## gas-phase electron-impact dissociative ionization SiFBr₂I + e⁻ → Br⁺ + SiFBrI + 2e⁻
r²SCAN-D4//ωB97X-D3(BJ) results
remark: not checked against measurements
minimum energy thermochemically required for the reaction at 0 K: 15.58 eV

## wurtzite GaN [#186], substitutional phosphorus on the nitrogen site, neutral, 1e20 defects/cm³
PBEsol (partly with r²SCAN force constants) + T-matrix and Boltzmann transport results
remark: the same calculation in r2SCAN missed its lab check
average phonon-defect scattering rate at 1 THz due to force-constant changes only: 0.027 ns⁻¹
average phonon-defect scattering rate at 1.5 THz due to force-constant changes only: 0.15 ns⁻¹
average phonon-defect scattering rate at 2 THz due to force-constant changes only: 0.58 ns⁻¹
average phonon-defect scattering rate at 3 THz due to force-constant changes only: 6.1 ns⁻¹
average phonon-defect scattering rate at 4 THz due to force-constant changes only: 58 ns⁻¹
average phonon-defect scattering rate at 6 THz due to force-constant changes only: 37 ns⁻¹

## SrPb [#63], r2SCAN structure, axes c < a < b
r²SCAN + Boltzmann transport with a constant mean free path results
remark: not checked against measurements
Δρ⊥/ρ0 (orbital, averaged over three axes, Bλ = 100 T·nm): 1.1 %
Δρ⊥/ρ0 (orbital, averaged over three axes, Bλ = 1000 T·nm): 38 %
orbital LMR at B × MFP = 100 T nm (mean of three axes): 0.60 %
orbital LMR at B × MFP = 1000 T nm (mean of three axes): 8.8 %

## zinc blende ZnSe, substitutional phosphorus on the zinc site
r²SCAN with HSE06 band edges results
no-phonon line energy for hole trapping by the defect in charge state 0: 1.48 eV
lattice reorganization energy λ (h⁺ capture, initial q = 0): 0.79 eV
mean energy of the phonons coupled to hole capture by a centre of charge 0: 12 meV
lower bound on the Huang–Rhys factor S for hole capture in charge state 0: 66.9
classical hole capture barrier from the configuration coordinate diagram (initial charge 0): 0.15 eV
luminescence band width at 300 K for capture of a hole by the defect with charge 0: 0.48 eV

## isolated In⁰–Os⁰ atom pair, lowest electronic state found, relative to the separate atoms
scalar-relativistic Hartree-Fock results
remark: not checked against measurements; lacks spin-orbit coupling, which matters here
interaction potential at an internuclear distance of 1.1 Å: 187.5 eV
interaction potential at an internuclear distance of 1.2 Å: 123.7 eV
interaction potential at an internuclear distance of 1.3 Å: 82.49 eV
interaction potential at an internuclear distance of 1.4 Å: 55.65 eV
interaction potential at an internuclear distance of 1.5 Å: 37.97 eV
interaction potential at an internuclear distance of 1.6 Å: 25.27 eV

## non-crystalline SiO₂ with 4.1 surface OH groups per square nanometer, reaction [C2H3O2]* + Ru(EtCp)(dmpd) → dmpd* + [C2H3O2]Ru(EtCp)* (Ru(EtCp)(dmpd) = (2,4-dimethylpentadienyl)(ethylcyclopentadienyl)ruthenium) at a full inhibitor layer of acetic acid (bound by AcOH + OH* → C2H3O2* + H2O; 3.4 per nm²), 1.45 nm² cell, gas at 10 Pa
transition-state theory on r²SCAN+rVV10 results
remark: not checked against measurements; a higher saddle may lie on the way; crowded by its periodic images; from a constrained structure, not a true saddle; one patch of a glass that a learned potential made; the slab has a lower form; with estimated vibrations
log10 of the frequency factor for reaction of the adsorbed molecule in s⁻¹ at 250 °C: 13.4
log10 of the first-order rate constant for reaction of the adsorbed species, in s⁻¹, at 250 °C: -15.2

## SiO₂ on Si₀.₇₅Ge₀.₂₅(110) biaxially strained to the Si lattice constant, model's only Si atom bonded to three Ge and one Si in the Si0.75Ge0.25 in a stack
PBEsol on HSE06 geometries results
remark: atoms' shifts narrowly missed their lab check; one small model of the interface; the frozen core made Si's shifts 12% too large in test molecules
initial-state Si 2p binding-energy shift (relative to the mean line inside the Si0.75Ge0.25): 0.07 eV

## gas-phase reaction PCl2(OiPr) → PCl2 + OiPr
CCSD(T)//PBE0-D3(BJ) results
remark: not checked against measurements
bond dissociation enthalpy, ΔH_298: 377.6 kJ mol⁻¹

## amorphous ZrO2 between TiN(001) electrodes, O atom (bonded to 3 Zr at 2.06 to 2.11 Å; 4.2 Å into the amorphous ZrO2 from the electrode's outer plane) in a stack
PBEsol ΔSCF on r²SCAN geometries results
remark: atoms' shifts narrowly missed their lab check; one small model of the interface; the stack has a lower, rebuilt form; the oxide's binding energies are probably too high
binding energy of the oxygen 1s core level from the Fermi energy, calibrated using one experimental line: 531.14 eV

## the gas-phase ion-pair formation e⁻ + Zn(allyl)Cl → Zn(allyl)⁺ + Cl⁻ + e⁻
CCSD(T)//ωB97X-D3(BJ) results
remark: not checked against measurements
minimum energy thermochemically required for the reaction at 0 K: 8.05 eV

## the reaction Nb(CH3)3Cl2* → Nb(CH2)(CH3)2Cl2* + H* on Si-terminated NbSi2(10-12)
RPBE//rev-vdW-DF2 results
remark: the barrier may be too low, as DFT didn't follow the whole path
transition-state energy relative to the gas-phase reactant: 0.92 eV

## bare TiN(100), C atom (bonded to 2 H, N and C) of intact adsorbed BuNH2, coverage 0.86 per nm²
PBEsol ΔSCF on r²SCAN+rVV10 geometries results
remark: not checked against measurements; the hole is probably overscreened in this small cell
core-level C 1s binding-energy shift (relative to C bonded to 2 H, N and C in gaseous BuNH2, after adding the adsorbate-free surface's work function): -1.11 eV